DFT results

wurtzite GaN, W-on-Ga substitution (W_Ga), charge +2, spin 1/2, about Cs symmetry, nucleus: Ga with 4 N at 1.92 to 2.00 Å, 3.27 Å from the atom with the most spin, mean of 2 alike | DD-PBE0 on HSE06 geometries | ⁶⁹Ga quadrupolar coupling constant CQ 24.4 MHz | spin-up minus spin-down electron count in the atom's Voronoi cell 0.015 electrons
β-Ga₂O₃, Fe-In pair (Fe_Ga–In_Ga), charge 0, spin 5/2, on the Ga site with 6 O at a mean 2.00 Å and the Ga site with 6 O at a mean 2.00 Å, about C1 symmetry, nucleus: Ga with 4 O at 1.82 to 1.85 Å, 3.35 Å from the atom with the most spin | PBEsol on HSE06 geometries | ⁶⁹Ga quadrupolar coupling constant CQ 12.7 MHz | spin-up minus spin-down electron count in the atom's Voronoi cell 0.011 electrons
α-Al₂O₃, C-Ga pair (C_O–Ga_Al), charge -1, spin 1/2, about C1 symmetry, nucleus: Ga with 1 C at 1.86 Å and 5 O at 1.92 to 2.20 Å, part of the defect, 1.86 Å from the atom with the most spin | r2SCAN on HSE06 geometries | ⁶⁹Ga quadrupolar coupling constant CQ -57.4 MHz | spin-up minus spin-down electron count in the atom's Voronoi cell 0.013 electrons
InGaZnO₄ (#10), W-on-Ga substitution (W_Ga), Ga and Zn ordered in rows, charge +2, spin 1/2, about Cs symmetry, nucleus: Ga with 5 O at 1.85 to 2.14 Å, 3.4 Å from the atom with the most spin, mean of 2 alike | PBEsol on HSE06 geometries (remark: sensitive to the k-mesh) | ⁶⁹Ga quadrupolar coupling constant CQ 27.0 MHz | spin-up minus spin-down electron count in the atom's Voronoi cell 0.005 electrons
4H-SiC (#186), Cl-Ga pair (Cl_C–Ga_Si), 4H polytype, charge -1, spin 1/2, on the hexagonal site of C and the hexagonal site of Si, about C1 symmetry, nucleus: Ga with 3 C at 1.93 to 1.94 Å and 1 Cl at 2.32 Å, part of the defect, 3.83 Å from the atom with the most spin | r2SCAN on HSE06 geometries | ⁶⁹Ga quadrupolar coupling constant CQ 94.5 MHz | spin-up minus spin-down electron count in the atom's Voronoi cell 0.000 electrons